- Ta2W4Ti in R-3m: HSE DOS within ~0.2 eV of EF 0.776 states/eV per atom
- In₃AlP₃Sb in R3m, No. 160, +1.12% shear, axes [0001] and [112̄0]: GGA-PBEsol (remark: without LO-TO splitting) highest-frequency Γ mode without LO–TO splitting 345 1/cm
- Ge2N2O in I4/mmm: HSE (remark: doubtful) calculated band gap Eg 0.55 eV
- AuGeAs in P3m1, No. 156: LDA+SOC (remark: doubtful: it includes the strain energy of another functional's geometry) E_form 0.08 eV per atom
- cubic perovskite BaMoO3 in Pm-3m, +3.6% biaxial strain in the (001) plane, other dimensions held: PBEsol+U DOS within ~0.2 eV of EF 0.424 states/eV per atom, energy difference ΔE with respect to the unstrained lattice 39.83 meV atom⁻¹, avg. in-plane stress (+ = tension) 12.77 GPa
- TaTiSi₂C₄ in P3m1, No. 156: PET-OMAD-S (machine-learned potential) minimum optical phonon frequency ω_min at the Γ point (imaginary modes negative) 73.96 1/cm
- RuAuO₃ in Pmmm, No. 47: r2SCAN+rVV10 E_form -0.69 eV per atom
- calcium pyroantimonate in P1̄, No. 2: r2SCAN+rVV10 effective mass of electrons 0.42 m0
- clausthalite (lead(II) selenide), +1% isotropic strain within the (110) plane: r2SCAN+rVV10 minimum optical phonon frequency ω_min at the Γ point (imaginary modes negative) 24.57 1/cm
- AgAl₄Si in R3̄m, No. 166: PET-OMat-S (machine-learned potential) E_form 0.04 eV per atom
- RhCuAl₄ in P3m1, No. 156: GGA-PBEsol ρ(300 K) 7.7 μΩ·cm
- Ga₃AlSb₄ in Amm2, No. 38: GGA-PBEsol (remark: without LO-TO splitting) highest-frequency Γ mode without LO–TO splitting 320 1/cm